compound	case	functional	remark	integrated s spin density within the atom's PAW sphere [electrons]	p contribution to the atom's net spin in its projector augmented-wave (PAW) sphere [electrons]
amorphous In-Ga-Zn oxide (In:Ga:Zn = 2:1:1)	O atom (neighbours Ga at 1.88 Å (which has 2 O), Zn at 2.04 Å (4 O), Zn at 2.19 Å (5 O), In at 2.29 Å (6 O); 3.13 Å from the defect) at an O vacancy holding one H (charge 0; as H on metal; the missing O was bonded to 1 In, 1 Ga and 1 Zn; nearest metals Zn at 2.0 Å, Ga at 2.2 Å, In at 2.2 Å, Ga at 3.0 Å and Zn at 3.5 Å)	DFT-r2SCAN	a learned potential made the glass; the structure isn't a minimum in HSE06; it may ionize in a larger cell; this form is never the stable one in HSE06	0.008	0.093